Calculated properties

HSE06 ΔSCF on r2SCAN+rVV10 geometries run on OH-terminated m-HfO2(-111) (terminal OH: 2.3 nm⁻², bridging OH: 2.3 nm⁻²), Hf atom (in C12H30HfN3; bonded to 3 N and C, and to 2 O of the surface) of the adsorbed product of the step O-H* + Hf(NEt2)4 → O-Hf(NEt2)3* + HNEt2, coverage 0.76 per nm² (remark: its lab check passed, but had no case like this; its calibration, in a metal, may not carry over; the product may have lower forms; less sure for a transition metal in a compound) finished: binding energy E_b of the hafnium 4f7/2 level with respect to the vacuum level of the surface without adsorbates (calibrated to one measured line) = 20.66 eV
HSE06 ΔSCF on r2SCAN+rVV10 geometries run on (101) surface of α-cristobalite SiO2 with a single-silanol density of 4.9 nm⁻², Hf atom (in C10H11HfO; bonded to O and 10 C, and to O of the surface) of the adsorbed product of the step O-Hf(C5H5)2Cl* + H2O → O-Hf(C5H5)2(OH)* + HCl (earlier: HfCp2Cl2 binds at O-H and loses Cl as HCl), coverage 0.61 per nm² (remark: its lab check passed, but had no case like this; its calibration, in a metal, may not carry over; the product may have lower forms; less sure for a transition metal in a compound) finished: binding energy E_b of the hafnium 4f7/2 level with respect to the vacuum level of the surface without adsorbates (calibrated to one measured line) = 21.87 eV